formula & space group & case & functional & remark & formation energy [eV per atom] \\
\hline
CuIrAl$_{4}$ & Pmmn & (2+2) SL & MS2 & doubtful: it includes the strain energy of another functional's geometry & -0.4 \\